Simulation summary

Task: estimate the PBEsol result for NiPdAuZn3 (I4/mmm) ((110) plane strained biaxially by +1.5%, remaining dimensions unchanged).
Answer: electronic density of states near the Fermi level (within about 0.4 eV) 0.324 states/eV per atom, total energy per atom referenced to zero strain 6.227 meV per atom and average in-plane normal stress (+ tensile, − compressive) 4.772 GPa

Task: estimate the PBEsol result for Ir2Rh4Al3Ga3 (Pmmm) (+2.4% uniaxial strain along [100], other dimensions held) (remark: doubtful: the average over energy may be far from the value at the Fermi level itself, and can even change the other way).
Answer: electronic density of states near the Fermi level (within about 0.4 eV) 0.363 states/eV per atom

Q: What does N12 give for MgNi8 (I4/mmm) (non-spin-polarized)?
A: The electronic density of states near the Fermi level (within about 0.4 eV) is 1.990 states/eV per atom.

Task: estimate the WC result for CuPdAu7 (P312).
Answer: electronic density of states near the Fermi level (within about 0.4 eV) 0.330 states/eV per atom

Task: estimate the optPBE-vdW result for Ga2Al5P4Bi3 (R3m).
Answer: electronic density of states near the Fermi level (within about 0.4 eV) 0.118 states/eV per atom

Task: estimate the TASK result for Au2InO4 (I41/a).
Answer: electronic density of states near the Fermi level (within about 0.4 eV) 0.487 states/eV per atom

Q: What does PBEsol give for RhCo3Ni2Ga6 (I4/mmm) ((110)-plane biaxial strain: -1.5%) (remark: doubtful: the cells may be in different spin or electronic states, so their differences needn't come from the stated change)?
A: The electronic density of states near the Fermi level (within about 0.4 eV) is 0.591 states/eV per atom.

Q: What does PBEsol give for Nb2Cu3Ni (P63/mmc) (same cell size and shape as Nb2Cu3Al)?
A: The electronic density of states near the Fermi level (within about 0.4 eV) is 1.089 states/eV per atom.

Q: What does rSCAN give for PdCoNi2Si8 (R-3m) (under an applied pressure of 6 GPa)?
A: The electronic density of states near the Fermi level (within about 0.4 eV) is 0.204 states/eV per atom.

Task: estimate the PBEsol result for Sn6N6TeS2 (P-31m).
Answer: electronic density of states near the Fermi level (within about 0.4 eV) 0.222 states/eV per atom, Hill-averaged shear modulus GH 26.93 GPa, VRH Young's modulus 75.13 GPa, C11 196.9 GPa, C12 98.60 GPa and C13 77.80 GPa

Q: What does r2SCAN give for Sr6ZnAl (Fmmm)?
A: The electronic density of states near the Fermi level (within about 0.4 eV) is 0.918 states/eV per atom.

Q: What does r2SCAN give for TiNbAlC (P-6m2)?
A: The electronic density of states near the Fermi level (within about 0.4 eV) is 0.345 states/eV per atom and the relative energy vs. the P-3m1 ordering with 0% heteroatomic pairs is 3.031 meV per atom.

Q: What does HSE06 give for NbGe7C8 (P3m1) (remark: doubtful: the average over energy may be far from the value at the Fermi level itself, and can even change the other way)?
A: The electronic density of states near the Fermi level (within about 0.4 eV) is 0.099 states/eV per atom.

Q: What does HSE06+D3(BJ) give for InB7P6As2 (P3m1) ((0001)-plane biaxial strain: +0.8%)?
A: The electronic density of states near the Fermi level (within about 0.4 eV) is 0.071 states/eV per atom.

Q: What does PBEsol give for Sc8Mn3SnN2 (Amm2)?
A: The electronic density of states near the Fermi level (within about 0.4 eV) is 1.049 states/eV per atom, the spin polarization near EF is -29.70 % and the maximum local spin moment is 3.490 μB.

Q: What does HISS give for Ba3HfZr2As6 (C2/m) (on the lattice of Ba3HfZr2P6)?
A: The electronic density of states near the Fermi level (within about 0.4 eV) is 0.098 states/eV per atom.

Q: What does HSE06 give for Ta6MoW4Fe (Imm2)?
A: The electronic density of states near the Fermi level (within about 0.4 eV) is 0.516 states/eV per atom.

Q: What does PBEsol give for Mg3NbIr4 (I4/mmm)?
A: The electronic density of states near the Fermi level (within about 0.4 eV) is 0.264 states/eV per atom and the energy per atom referenced to the P4/mmm atomic arrangement is 22.33 meV per atom.

Q: What does r2SCAN+D3(BJ) give for Zr4S2Se5Te (P3m1) ((0001)-plane biaxial strain: -0.75%)?
A: The electronic density of states near the Fermi level (within about 0.4 eV) is 0.195 states/eV per atom, the total energy per atom referenced to zero strain is 1.363 meV per atom and the average in-plane normal stress (+ tensile, − compressive) is -1.042 GPa.

Task: estimate the SOGGA11 result for Mo2Ni3Au3 (Pmmn).
Answer: electronic density of states near the Fermi level (within about 0.4 eV) 1.123 states/eV per atom

Q: What does r2SCAN give for Nb4VC3 (P63/mmc) (same cell size and shape as Nb4AlC3)?
A: The electronic density of states near the Fermi level (within about 0.4 eV) is 0.404 states/eV per atom, the spin polarization near EF is 32.51 % and the maximum local spin moment is 2.087 μB.

Q: What does r2SCAN give for UNi2Ge2 (I4/mmm)?
A: The electronic density of states near the Fermi level (within about 0.4 eV) is 0.922 states/eV per atom, the spin polarization near EF is 12.36 % and the maximum local spin moment is 2.487 μB.

Task: estimate the r2SCAN result for K2VBr6 (Fm-3m) (ferromagnetic).
Answer: electronic density of states near the Fermi level (within about 0.4 eV) 0.451 states/eV per atom, spin polarization near EF 95.44 % and maximum local spin moment 1.211 μB

Q: What does r2SCAN+rVV10 give for Co4Pd5PtNi2 (P1) (P1 order with 35% unlike pairs)?
A: The electronic density of states near the Fermi level (within about 0.4 eV) is 0.853 states/eV per atom, the spin polarization near EF is -64.67 % and the maximum local spin moment is 2.179 μB.